Computed values

Calculations on the elementary step SiClI3* → SiI3* + Cl* on the Si-terminated (210) surface of TiSi (cell with b < c < a) with r²SCAN+rVV10//rev-vdW-DF2 (remark: not checked against measurements; an adsorbate has partly split) yield a reaction energy (each species adsorbed separately) of -0.57 eV.
Calculations on Br on a lattice site in cubic diamond (carbon) with r²SCAN with HSE06 band edges (remark: the host's gap may be too narrow) yield a transition level above valence band (+1/0) of 3.04 eV, a transition level below conduction band (+1/0) of 2.25 eV, a transition level above valence band (0/-1) of 4.11 eV and a transition level below conduction band (0/-1) of 1.18 eV.
With r²SCAN+rVV10, we obtain for a Si atom (in C3H7Cl2Si; bonded to C and 2 Cl, and to N of the surface) of the adsorbed product of the step N-H* + Si(nPr)Cl3 → N-Si(nPr)Cl2* + HCl on (0001) surface of β-Si3N4 with NH2 and NH coverages of 6.0 and 6.0 nm⁻² (coverage 0.67 per nm²) (remark: the product may have lower forms) a bond length Si-C of 1.85 Å, a shortest bond length Si-Cl of 2.07 Å, a longest bond length Si-Cl of 2.08 Å, a bond length Si-N (to the surface) of 1.68 Å and a height above the adsorbate-free surface's top heavy atom of 1.7 Å.
Calculations on an ordered monolayer of the thiol C12H23F3S (R-SH → RS* + H*, R = 12,12,12-trifluorododecyl, H* on a surface anion) on bare α-Al2O3(0001) slab (2.56 molecules per nm², 1 per cell) with r²SCAN+rVV10 on rev-vdW-DF2 geometries (remark: this kind of calculation missed its lab check; such changes were mostly too negative) yield a change in work function on coating (the step in the vacuum level, with no band bending) of 1.44 eV.
Calculations on B trapped at a vacancy in Co [Fm-3m] (ferromagnetic, B next to 12 Co) with RPBE yield a Bader charge of B of -0.41 e, a Bader volume of B of 10.0 Å³, a magnetic moment of B of 0.10 μB and a change in total magnetic moment from the perfect crystal of -3.2 μB.
Calculations on rhombohedral Rb4Au7Sn2 [R-3m] (r2SCAN structure) with PBEsol + Boltzmann transport with a constant mean free path (remark: the same calculation in r2SCAN missed its lab check) yield an ordinary weak-field Hall coefficient at 295 K (negative if electron-like) (field along a) of -5.32 ×10⁻¹⁰ m³/C, an ordinary weak-field Hall coefficient at 295 K (negative if electron-like) (field along c) of -27.3 ×10⁻¹⁰ m³/C and an ordinary weak-field Hall coefficient at 295 K (negative if electron-like) (averaged over directions) of -12.6 ×10⁻¹⁰ m³/C.
Calculations on cubic Li2RhAl [F-43m] (r2SCAN structure) with r²SCAN yield a mean Fermi velocity of 8.83 ×10⁵ m/s.
With ωB97M-V//r²SCAN+rVV10, we obtain for the reaction O-H* + HfCp2Me2 → O-Hf(C5H5)2Me* + CH4 (HfCp2Me2 = bis(cyclopentadienyl)dimethylhafnium) at a full inhibitor layer of acetic acid (bound by AcOH + OH* → C2H3O2* + H2O; 6.7 per nm²), less one molecule per cell, on amorphous HfO2 film surface with an areal OH density of 6.7/nm² (1.19 nm² cell) (remark: not checked against measurements; a surface atom is drawn up, over an unknown barrier; one patch of a glass that a learned potential made) a reaction energy (from the separated reactants to the adsorbed products) of -1.71 eV and a reaction energy (from the separated reactants to the separated products) of -1.44 eV.
With CCSD(T)//ωB97X-D3(BJ), we obtain for the gas-phase dissociation GaMe(OMe) → Ga(OMe) + CH3 (remark: not checked against measurements) a bond dissociation energy at 0 K of 0.86 eV.
Calculations on the reaction SiCl2F* → SiCl2* + F* on Ru/Si-terminated CsCl-type RuSi(110) with harmonic transition-state theory on RPBE//rev-vdW-DF2 yield a log10 of the forward rate constant in s⁻¹ (200 °C) of 0.8, a log10 of the forward rate constant in s⁻¹ (300 °C) of 2.8, a log10 of the forward rate constant in s⁻¹ (400 °C) of 4.3 and a log10 of the backward rate constant in s⁻¹ (300 °C, per site at unit coverages) of 7.3.
Calculations on an O atom (bonded to 2 In and 2 Zn at 1.88 to 2.39 Å) in amorphous In-Ga-Zn oxide (In:Ga:Zn = 2:1:3) (defect-free, quenched sample 1) with HSE06 on r²SCAN geometries (remark: such values missed their lab check; a learned potential made the glass) yield a quadrupole coupling C_Q of ¹⁷O of 3.51 MHz.
With rev-vdW-DF2, we obtain for COH/δ-Ni2Si(100) (Ni-terminated, axes b < a < c) (remark: this method missed its lab check) a formation energy (against CH4(g), H2O(g) and H2(g)) of 2.22 eV.
With PBEsol on HSE06 geometries, we obtain for Al at the Ga position next to a Zn antisite on the Ga site in monoclinic IGZO [P2/m] (Ga and Zn ordered in rows, charge 0, spin 1/2, about Cs symmetry, nucleus: O with 1 Al at 1.88 Å and 3 In at 2.23 to 2.27 Å, 2.6 Å from the atom with the most spin) an isotropic ¹⁷O hyperfine coupling a of -1.05 MHz, an axial ¹⁷O hyperfine coupling b (A∥ = a + 2b) of -7.05 MHz, a quadrupole coupling eQVzz/h of ¹⁷O of -0.71 MHz and a net spin on the atom (in its Voronoi cell) of 0.044 electrons.
Calculations on the gas-phase reaction cyclo[C(CH2CH3)(SiI3)CHCHCHCH] → EtCp + SiI3 with CCSD(T)//PBE0-D3(BJ) (remark: not checked against measurements) yield a reaction enthalpy at 298 K of 280.5 kJ/mol.
With transition-state theory on r²SCAN+rVV10, we obtain for the reaction CoCp(CO)2 → Co(C5H5)(CO)* + CO* (CoCp(CO)2 = dicarbonyl(cyclopentadienyl)cobalt) at a full inhibitor layer of butanethiol (bound by BuSH → C4H9S* + ½ H2; 5.7 per nm²) on bare Ru(0001) slab (1.57 nm² cell, gas at 10 Pa) (remark: not checked against measurements; a spectator ligand has slipped on or left its metal; the inhibitors move aside, over an unknown barrier; the product can fall back, so it assumes a further step that takes 1 s; the top may be a constrained point on the way into the layer; with estimated vibrations) a log10 of the net rate per site in s⁻¹, ignoring competing reactions (150 °C) of -31.8, a log10 of the net rate per site in s⁻¹, ignoring competing reactions (250 °C) of -28.5 and a log10 of the net rate per site in s⁻¹, ignoring competing reactions (350 °C) of -26.3.
Calculations on a substrate-free ZrO2 film with a thickness of 6 cation layers, cut parallel to the (010) plane of the polar Pca21 crystal (polar axis c, with 4 H2O taken up on each face per 27 Å² cell) with LDA on r²SCAN+rVV10 geometries (remark: the same calculation in r2SCAN+rVV10 missed its lab check) yield a surface energy (mean of both faces, relative to the crystal and free H2O at 0 K) of -1.68 J/m2 and an energy change from the bare film (per H2O taken up, negative if favorable) of -1.511 eV.